Simulation summary

crystal; space group; case; theory; remark; site spin magnetisation (Voronoi-cell integration) [electrons]
Si; -; Zn at a substitutional site adjacent to Se at a substitutional site, charge +1, spin 1/2, about Cs symmetry, nucleus: Si with 4 Si at 2.35 to 2.36 Å, 3.8 Å from the atom with the most spin, mean of 2 alike, the higher in isotropic coupling's size of 2 such; PBEsol on HSE06 geometries; probably depends on the cell's size; 0.016
monoclinic HfO2; P21/c, #14; substitutional Br on the O site, charge 0, spin 1/2, on the O site with 3 Hf at a mean 2.08 Å, about C1 symmetry, nucleus: Hf with 7 O at 2.05 to 2.24 Å, 3.47 Å from the atom with the most spin; r2SCAN on HSE06 geometries; -; 0.013